{"compound": "ThAg₃₅ (0001)", "space_group": "No. 187", "method": "r2SCAN", "surface energy [J/m2]": 0.9}
{"compound": "CaMgAlPN₄ (010)", "space_group": "No. 7", "method": "r2SCAN", "surface energy [J/m2]": 1.3}
{"compound": "Al₃SbTe₃ (110)", "space_group": "No. 8", "method": "r²SCAN+rVV10", "surface energy [J/m2]": 0.5}
{"compound": "Ca₄Sb₃ (611)", "space_group": "No. 220", "method": "r2SCAN", "surface energy [J/m2]": 0.6}
{"compound": "ZnSi₂CN₂ (213̄0)", "space_group": "No. 186", "method": "r²SCAN+rVV10", "surface energy [J/m2]": 2.7}
{"compound": "Li₂InTe₂ (011̄1)", "space_group": "No. 164", "method": "r2SCAN", "surface energy [J/m2]": 0.2}
{"compound": "Th₄Ru₃ (211)", "space_group": "No. 220", "method": "r2SCAN", "surface energy [J/m2]": 1.2}
{"compound": "Sc₃Ni₅B₂ (100)", "space_group": "No. 127", "method": "r2SCAN", "surface energy [J/m2]": 1.9}
{"compound": "manganese molybdate (112)", "space_group": "No. 63", "method": "r²SCAN+U", "surface energy [J/m2]": 0.5}
{"compound": "BaCa₇Mn₁₅BeP₁₆ (101̄)", "space_group": "No. 8", "method": "r2SCAN", "remark": "may be polar", "surface energy [J/m2]": 1.1}
{"compound": "TiSiO4", "space_group": "Cmcm", "system": "(112) surface", "method": "r2SCAN", "surface energy [J/m2]": 0.6}
{"compound": "chromium arsenide (101̄2)", "space_group": "No. 194", "method": "r2SCAN", "surface energy [J/m2]": 1.2}
{"compound": "Ag₂Cd₇S₈ (301)", "space_group": "No. 119", "method": "r²SCAN+rVV10", "surface energy [J/m2]": 0.6}
{"compound": "TaNiB2", "space_group": "Cmcm", "system": "(131) surface, no spin", "method": "PBEsol", "surface energy [J/m2]": 2.8}
{"compound": "hafnium digermanide (010)", "space_group": "No. 63", "method": "r2SCAN", "surface energy [J/m2]": 1.3}
{"compound": "Zr₅Al₁₃Ge₂ (101)", "space_group": "No. 71", "method": "r2SCAN", "surface energy [J/m2]": 1.7}